Calculated properties

Compound  Space group  System  Theory  Remark  Result
ZnAl2SeS3  P1  (001) surface, ending in half a plane of Al over Se, from the bulk band edges  r2SCAN  -  ionization potential (IP) 6.85 eV
perovskite KMgF3  Pm-3m  F vacancy, in the growth that favours it most  r2SCAN with HSE06 band edges  -  defect formation energy of the +1 charge state for EF at the valence band edge -5.67 eV; defect formation energy of the 0 charge state for EF at the valence band edge 1.30 eV; defect formation energy of the -1 charge state for EF at the valence band edge 9.89 eV
YAM (yttrium aluminium monoclinic)  -  interstitial Y, in the growth that favours it most  r2SCAN with HSE06 band edges  -  defect formation energy of the +3 charge state for EF at the valence band edge -9.87 eV; defect formation energy of the +2 charge state for EF at the valence band edge -4.94 eV; defect formation energy of the +1 charge state for EF at the valence band edge 0.23 eV; defect formation energy of the 0 charge state for EF at the valence band edge 5.56 eV; defect formation energy of the -1 charge state for EF at the valence band edge 11.22 eV; defect formation energy of the -2 charge state for EF at the valence band edge 17.43 eV
BaMo4O8(PO4)2  I-42m  interstitial H  r2SCAN with HSE06 band edges  -  ε(1+/0) − Ev 2.06 eV; Ec − ε(1+/0) 1.15 eV; ε(0/1-) − Ev 2.89 eV; Ec − ε(0/1-) 0.33 eV
lanthanum disulphide  #62  (100) facet, terminated by a half-occupied layer of S, with a half-occupied layer of S, LaS, LaS and S beneath  r2SCAN  -  scalar surface stress ½ Tr f (positive if tensile) 0.2 N/m
full-Heusler Ru2TiSi  -  (111) facet, terminated by a half-occupied layer of Ti, with Ru beneath  r2SCAN  -  displacement of surface titanium atoms away from the middle of the slab -0.17 Å
alpha-quartz SiO2  P3221  Hf on Si's site next to interstitial O  r2SCAN  Hf_Si–O_i(+1) is lower with its parts further apart  binding energy Eb for Hf_Si^0 + O_i^1+ -> (Hf_Si-O_i)^1+ (positive = bound) 0.58 eV
Sr2W2N5  C2/m  (001) surface, ending in N over Sr  r2SCAN  -  displacement of surface nitrogen atoms away from the middle of the slab -0.12 Å
BaWTeO5F2  #14  O vacancy, site 4e at 0.29 0.51 0.41  HSE06  further charges may be stable  ε(2+/0) − Ev 2.61 eV; Ec − ε(2+/0) 1.92 eV
caesium dinitramide  #29  (010) facet, O-terminated, with N beneath and, on the other side, O-terminated, with O and O beneath  r2SCAN  -  mean E_surf 0.10 J m⁻²; filled surface-state level above Ev 0.21 eV; average tensile surface stress (τ11 + τ22)/2 0.0 N/m
GaAlO3  R32  -  r2SCAN with HSE06 band edges  -  Fermi-level limit for hole doping measured upward from the top of the valence band 1.05 eV; n-type doping limit below the CBM 0.94 eV
CuGaTeS  #9  H at an interstitial site  r2SCAN with HSE06 band edges  further charges may be stable  ε(1+/1-) − Ev 0.87 eV; Ec − ε(1+/1-) 0.76 eV